## Pt2Pd2Ni5 [C2/m], (100) surface, 10.4 Å film
HISS results
net spin moment: 0.67 μ_B/atom

## V2AgO6 [P-1]
PBEsol results
net spin moment: 0.11 μ_B/atom

## FeCo4 [#166], (0001) surface plane, thickness t = 8.0 Å
optB88-vdW results
net spin moment: 1.93 μ_B/atom

## TaFe2Pt [I-4m2]
TASK results
net spin moment: 1.06 μ_B/atom

## Ti2Co3Al2 [#160], (11-20) surface plane, thickness t = 6.9 Å
PBEsol results
remark: doubtful: two programs disagree under PBEsol
net spin moment: 0.14 μ_B/atom

## Tl2InTiCl6 [#148]
r2SCAN results
net spin moment: 0.10 μ_B/atom

## EuGa4 [#139], (100) surface plane, thickness t = 8.6 Å
HSE06 results
net spin moment: 1.42 μ_B/atom

## Heusler ErPd2In
PBEsol results
net spin moment: 0.66 μ_B/atom